Crystal; Symmetry; Case; Functional; Remark; Result
CdNiSe2; R3m; +0.8% biaxial strain in the (0001) plane; PET-OMat-S (machine-learned potential); -; volume 24 Å³/atom
Cu3Au-type HfRh3; -; -3.6% biaxial strain in the (001) plane; AM05; -; "density of states within about 0.2 eV of the Fermi level 0.856 states/eV per atom; mean Fermi velocity 4.548 10⁵ m/s; energy relative to the unstrained cell 48.16 meV/atom; mean in-plane stress, positive in tension -15.34 GPa"
RuCo2Si6; P-3m1, no. 164; +2% biaxial strain in the (11-20) plane; r²SCAN; -; "density of states within about 0.2 eV of the Fermi level 0.340 states/eV per atom; mean in-plane stress, positive in tension 5.167 GPa"
Ti4InAlN2; P-6m2, no. 187; -; PET-OMAD-S (machine-learned potential); -; bulk modulus 142 GPa
Fe2PtPd; Cmmm, no. 65; at 8 GPa; GGA-PBEsol; -; "lattice constant a 5.299 Å; lattice constant b 7.366 Å; lattice constant c 2.648 Å; density 13.28 g/cm³; mean distance to the nearest neighbour 2.627 Å; shortest distance from Fe to its first shell of neighbours 2.627 Å"
In2ScSbSe2Te4; -; two-dimensional structure; GGA-PBE; doubtful; electron affinity 5.2 eV
PbSrZrSnO6; P4/mmm, no. 123; on the lattice of BaSrZrSnO6; GGA-PBEsol; -; "mean distance to the nearest neighbour 2.222 Å; mean distance from the Pb site to its 12 nearest neighbours 2.939 Å"
SnSi4C5; R3m; +2.4% biaxial strain in the (10-10) plane; GFN1-xTB (tight binding); -; calculated band gap 1.8 eV